Crystal; Space group; System; Method; Remark; Result
BaSrRu2O6; #38; +3% axial strain in the [100] direction; PBE; -; "longest distance from Sr to its first shell of neighbours 2.656 Å; mean transverse strain -0.939 %"
TiWO5; #107; -; CHGNet 0.3.0 (machine-learned potential); without LO-TO splitting; highest zone-center phonon 1005 cm-1
Th2N2BrCl; #11; +1.5% biaxial strain parallel to (001); PBE0; -; calculated smallest direct gap 4.714 eV
Hg3Zn5S8; Pm; +1% uniaxial strain along [010]; LDA; -; electron effective mass 0.11 m_e
MoP; Fm-3m; -; PBE; -; formation energy 0.00 eV/atom
Mg4S2SeTe; #74; Imma ordered phase, 62% dissimilar pairs; PBE; -; hole mass (harmonic mean over directions) 0.328 m_e
Sn2Mo2N5F5; #6; +1.5% [001]/[010] shear strain; PBEsol; doubtful: the cells may differ in a second way, such as a distortion that only some of them made, so their differences needn't come from the stated change; "mean distance to the nearest neighbour 1.918 Å; shortest distance from Sn to its first shell of neighbours 1.946 Å; longest distance from Sn to its first shell of neighbours 2.397 Å"
Ba2CaOsO6; #225; external pressure of 12 GPa; PBE; -; calculated band gap 0.00 eV
Mn3Cu3AsP2; P-62m; -; PBE; not the ground state; formation energy -0.07 eV/atom
cubic Ag2O; #224; -; LDA; -; lowest optical phonon at the zone centre (negative if imaginary) 40.36 cm⁻¹
Cu2NiO3; #131; -; MS2; -; calculated band gap 0.00 eV
Sn2SeS3; R-3m; -; PBEsol; -; "elastic constant C33 86.44 GPa; elastic constant C44 24.26 GPa; Poisson's ratio (Hill average) 0.235; longitudinal speed of sound in a polycrystal 3.937 km/s; transverse speed of sound in a polycrystal 2.317 km/s; elastic Debye temperature 265.2 K"
MoTe2; -; 2D sheet, uniaxial strain of +0.8% in the sheet plane, transverse to the shortest primitive vector; HSE06@PBE; -; calculated smallest direct gap 1.715 eV
GeBiSb3Te7; #156; -; GLLB-SC; -; electron effective mass 0.13 m_e
TiSi7C8; P3m1; -1.5% biaxial strain in the (0001) plane; GFN1-xTB (tight binding); doubtful: the gap is so narrow that the bands may be inverted; hole mass (harmonic mean over directions) 1.298 m_e
BiSbTe4; #187; -; rev-vdW-DF2; -; formation energy 0.06 eV/atom